Calculated properties

formula  system  functional  remark  result
thermal ALD of Mo on Mo(321) from MoF6, then CH3OH  doses: 10 Pa for 2 s then 100 Pa for 10 s, with 5 s purges  a mean-field microkinetic model on optB88-vdW//rev-vdW-DF2 (worse than guessing on published processes)  this model missed its lab check; every site acts as a step edge in the model; no growth of Mo, with solid MoF3 favoured; that may be false, as this functional puts deposition too far uphill  net number of Mo atoms deposited per unit area per cycle at 100 °C 0.00 atoms/nm²; net number of Mo atoms deposited per unit area per cycle at 200 °C 0.00 atoms/nm²; net number of Mo atoms deposited per unit area per cycle at 300 °C 0.00 atoms/nm²; net number of Mo atoms deposited per unit area per cycle at 400 °C -0.0059 atoms/nm²
Mo((CH3)3CN)2(N(CH3)2)2/SiH2I2 thermal ALD process for MoSi2 on the Si-terminated (112) surface of tetragonal MoSi2  doses: 10 Pa for 2 s then 100 Pa for 10 s, with 5 s purges  a mean-field microkinetic model on RPBE//rev-vdW-DF2 (worse than guessing on published processes)  this model missed its lab check; growth from the precursor alone may be false; the model has no sink for the precursor's carbon, so any that stays limits growth; saturation is unsure, as dense layers rebuild the surface; no growth of MoSi2; that may be false, as this functional puts deposition too far uphill  net number of Mo atoms deposited per unit area per cycle at 400 °C 0.00 atoms/nm²; net number of Si atoms deposited per unit area per cycle at 400 °C 0.00 atoms/nm²